Task: estimate the r2SCAN+rVV10 result for ReNbO₆ (C2).
Answer: ρ_calc 5.81 g/cm3, formation energy with respect to competing phases 17 meV/atom and cohesive energy per atom 6.18 eV per atom

Task: estimate the r2SCAN meta-GGA result for sodalite-type Al₆Ca₄O₁₂S (I4̄3m).
Answer: atomic volume 16.0 Å3/atom

Q: What does r2SCAN meta-GGA give for Ta₃Sr₂Li₂O₁₀ (I4/mmm)?
A: The net magnetization is 0.00 μ_B/atom.

Task: estimate the r2SCAN meta-GGA result for Ir₂BaGe₂ (I4/mmm).
Answer: atomic volume 21.4 Å3/atom